First-principles data

- HfTi5 in P-62m: r2SCAN Im ε_inter at ħω = 0.5 eV 35, Im ε_inter at ħω = 0.75 eV 49, Im ε_inter at ħω = 1 eV 40, Im ε_inter at ħω = 1.25 eV 37, Im ε_inter at ħω = 1.5 eV 32, Im ε_inter at ħω = 2 eV 30
- Zr2VN2 in C2/m, No. 12: r2SCAN Im ε_inter at ħω = 3 eV 14, Im ε_inter at ħω = 5 eV 6.7
- SrLaPd2As2 in P-3m1, No. 164: r2SCAN Im ε_inter at ħω = 3 eV 9.2, Im ε_inter at ħω = 5 eV 6.4
- BaAg3Te3 in P6_3/m, No. 176: r2SCAN+rVV10 Im ε_inter at ħω = 3 eV 7.0, Im ε_inter at ħω = 5 eV 7.8
- Mg4PdAg in F-43m, No. 216: r2SCAN Im ε_inter at ħω = 3 eV 5.8, Im ε_inter at ħω = 5 eV 2.3
- Ca2Ni2Zn15 in R-3m, No. 166: r2SCAN Im ε_inter at ħω = 0.5 eV 166, Im ε_inter at ħω = 0.75 eV 83, Im ε_inter at ħω = 1 eV 54, Im ε_inter at ħω = 1.25 eV 36, Im ε_inter at ħω = 1.5 eV 26, Im ε_inter at ħω = 2 eV 21
- Ca2Ag2Zn3 in C2/m, No. 12: r2SCAN Im ε_inter at ħω = 3 eV 4.3, Im ε_inter at ħω = 5 eV 3.5
- SrPd3AgIn in P-6m2: r2SCAN Im ε_inter at ħω = 0.5 eV 40, Im ε_inter at ħω = 0.75 eV 20, Im ε_inter at ħω = 1 eV 19, Im ε_inter at ħω = 1.25 eV 23, Im ε_inter at ħω = 1.5 eV 18, Im ε_inter at ħω = 2 eV 18
- YPtZn4 in Cmcm, No. 63: r2SCAN Im ε_inter at ħω = 3 eV 8.3, Im ε_inter at ħω = 5 eV 5.5
- La2RhIr3Sn4 in P-4m2, No. 115: r2SCAN Im ε_inter at ħω = 0.5 eV 40, Im ε_inter at ħω = 0.75 eV 47, Im ε_inter at ħω = 1 eV 47, Im ε_inter at ħω = 1.25 eV 29, Im ε_inter at ħω = 1.5 eV 19, Im ε_inter at ħω = 2 eV 15
- ScHf3Ru4 in Pmmm, No. 47: r2SCAN Im ε_inter at ħω = 3 eV 16, Im ε_inter at ħω = 5 eV 15
- Sr2Mg3Pd4 in Cmce, No. 64: r2SCAN Im ε_inter at ħω = 0.5 eV 106, Im ε_inter at ħω = 0.75 eV 58, Im ε_inter at ħω = 1 eV 36, Im ε_inter at ħω = 1.25 eV 26, Im ε_inter at ħω = 1.5 eV 18, Im ε_inter at ħω = 2 eV 11
- Al in Pm-3n: r2SCAN Im ε_inter at ħω = 3 eV 5.4, Im ε_inter at ħω = 5 eV 1.3
- LaGeSi in I-4m2, No. 119: r2SCAN Im ε_inter at ħω = 3 eV 13, Im ε_inter at ħω = 5 eV 10
- Mn2Co2IrPtGa2 in P-4m2, No. 115: r2SCAN Im ε_inter at ħω = 3 eV 18, Im ε_inter at ħω = 5 eV 8.2
- Ir5CuGa6 in P2/m, No. 10: r2SCAN Im ε_inter at ħω = 3 eV 13, Im ε_inter at ħω = 5 eV 7.4
- La4P3F in Cmmm: r2SCAN+rVV10 Im ε_inter at ħω = 0.5 eV 25, Im ε_inter at ħω = 0.75 eV 13, Im ε_inter at ħω = 1 eV 4.9, Im ε_inter at ħω = 1.25 eV 2.1, Im ε_inter at ħω = 1.5 eV 1.7, Im ε_inter at ħω = 2 eV 3.2
- Sr2NiPdGa4 in Amm2, No. 38: r2SCAN Im ε_inter at ħω = 3 eV 11, Im ε_inter at ħω = 5 eV 4.9
- CaAu2In4 in Cmmm, No. 65: r2SCAN Im ε_inter at ħω = 3 eV 7.6, Im ε_inter at ħω = 5 eV 3.1
- YRh5InAs2 in P4/mmm, No. 123: r2SCAN Im ε_inter at ħω = 0.5 eV 59, Im ε_inter at ħω = 0.75 eV 28, Im ε_inter at ħω = 1 eV 41, Im ε_inter at ħω = 1.25 eV 50, Im ε_inter at ħω = 1.5 eV 42, Im ε_inter at ħω = 2 eV 25
- TiIr2Al3 in Pmc2_1, No. 26: r2SCAN Im ε_inter at ħω = 3 eV 16, Im ε_inter at ħω = 5 eV 13
- V6CP2 in C2/m: r2SCAN Im ε_inter at ħω = 3 eV 16, Im ε_inter at ħω = 5 eV 11
- Cu2PtAl in F-43m, No. 216: r2SCAN Im ε_inter at ħω = 0.5 eV 60, Im ε_inter at ħω = 0.75 eV 25, Im ε_inter at ħω = 1 eV 9.0, Im ε_inter at ħω = 1.25 eV 4.7, Im ε_inter at ħω = 1.5 eV 2.6, Im ε_inter at ħω = 2 eV 4.8
- Ca2Zn3Ge in Pmc2_1, No. 26: r2SCAN Im ε_inter at ħω = 3 eV 12, Im ε_inter at ħω = 5 eV 5.2